First-principles data

| Compound | Symmetry | Case | Functional | Remark | Result | experiment |
|---|---|---|---|---|---|---|
| ordered RbTe<sub>0.5</sub>S<sub>0.5</sub> | P3 | Br<sub>Te</sub> (site 3 of 3), substitution level 1/9 | LDA | - | theoretical widest band gap in the vicinity of the Fermi level 0.730 eV; theoretical ε(lowest unoccupied) − ε(highest occupied) 0.000 eV | - |
| V<sub>2</sub>WC<sub>3</sub> | P-62c | (10-10)-oriented surface, film thickness 12.8 Å | PBE | - | density of states within about 0.2 eV of the Fermi energy 0.706 states/eV per atom | - |
| MgHfN<sub>2</sub> | I-42d | (110)-oriented surface, film thickness 3.4 Å | PBE | - | theoretical E<sub>g</sub> (direct) 1.221 eV | - |
| ZrGe | Pnma | (010) surface, 7.9 Å film | PBE | - | work function 3.5 eV | - |
| FeSi<sub>2</sub> | Fm-3m | (111)-oriented surface, film thickness 9.3 Å | PBE | doubtful | net magnetization 0.0 μB per atom | - |
| VWSi<sub>4</sub> | Cmmm | (010)-oriented surface, film thickness 11.7 Å | LDA (VWN) | - | density of states within about 0.2 eV of the Fermi energy 0.600 states/eV per atom | - |
| NbSiC2 | P3m1 | N substituting for C (site 1 of 6), 16.7% N | revTPSS | - | density of states within about 0.4 eV of the Fermi energy 0.392 states/eV per atom | - |
| MoSe2 | P63/mmc | Bi substituting for Mo, under -3% of biaxial strain in the (0001) plane, 1 in 8 | PBE+D3(BJ) | doubtful: the moment doesn't fit the electron count, so bands are partly filled on this k-mesh | net μ<sub>spin</sub> per cell 0.623 μB; maximum local spin moment 0.060 μB | - |
| ordered Si<sub>0.5</sub>Ge<sub>0.5</sub> | Cm | neutral Cu<sub>i</sub>, Si-rich limit, 30-atom supercell | MACE-MPA-0 (machine-learned potential) | - | energy of formation 1.3 eV | - |
| GaP | R-3m | neutral Ga vacancy, 28-atom cell | r2SCAN | - | mean outward NN displacement Δr around the defect 0.010 angstrom; maximum host-atom displacement Δr<sub>max</sub> 0.500 angstrom | - |
| CoNiCu<sub>2</sub>Al<sub>6</sub> | P3m1 | (11-20)-oriented surface, film thickness 8.1 Å | LDA | doubtful: it includes the strain energy of another functional's geometry | surface energy per unit area 1.8 J m⁻² | - |
| Y<sub>2</sub>O<sub>3</sub> | R-3c | - | PBE | - | a 5.804 angstrom; lattice parameter c 15.19 angstrom | - |
| wurtzite ZnS | P6<sub>3</sub>mc | (11-20)-oriented surface, film thickness 5.7 Å | PBE | - | CBM depth below vacuum 3.3 eV | ZnS (cubic, F-43m): electron affinity 3.9 eV (298 K) |
| Fe<sub>2</sub>CoPt | Cmcm | (001)-oriented surface, film thickness 8.1 Å | WC | doubtful: it includes the strain energy of another functional's geometry | surface energy per unit area 2.2 J m⁻² | - |
| pyrite-type PtBi<sub>2</sub> | - | (001)-oriented surface, film thickness 13.4 Å | optB86b-vdW | - | density of states within about 0.2 eV of the Fermi energy 0.395 states/eV per atom | - |
| Ta2Nb4AsP5 | Cm | neutral Nb vacancy (site 2 of 4), 36-atom cell, from the pure elements | r2SCAN | - | energy of formation 4.5 eV | - |
| In<sub>2</sub>Te<sub>3</sub> | R-3m | - | PBE+D3(BJ) | - | ΔH<sub>f</sub> -0.3 eV/atom | In2Te3 (F-43m): formation enthalpy -45.8 kcal/mol (298 K) |
| Ti2SiGeO8 | Immm | Ta substituting for Ti, 1 in 6 | LAK | - | maximum local spin moment 0.273 μB | - |
| YAlSi | Cmcm | (110)-oriented surface, film thickness 3.7 Å | LDA | - | density of states within about 0.2 eV of the Fermi energy 0.837 states/eV per atom | - |
| ordered Ta<sub>0.25</sub>Nb<sub>0.75</sub>P | C2 | neutral P<sub>Ta</sub>, 32-atom supercell, referenced to the pure elements | PET-OMat-S+D3(BJ) (machine-learned potential) | - | energy of formation 3.5 eV | - |
| Ni<sub>3</sub>Si | Pm-3m | - | TPSS | doubtful | density of states within about 0.4 eV of the Fermi energy 0.532 states/eV per atom | - |
| ordered Hf<sub>0.5</sub>Ti<sub>0.5</sub>MoSi<sub>2</sub> | C2/m | - | r2SCAN | - | theoretical band gap E<sub>g</sub> 0.0 eV | - |
| PdNiGe | P4/nmm | (001)-oriented surface, film thickness 18.9 Å | WC | - | theoretical band gap E<sub>g</sub> 0.0 eV | - |
| cubic SrTiO<sub>3</sub> | - | In<sub>Ti</sub>, substitution level 1/8 | AM05 | doubtful | net μ<sub>spin</sub> per cell 0.330 μB; maximum local spin moment 0.027 μB | - |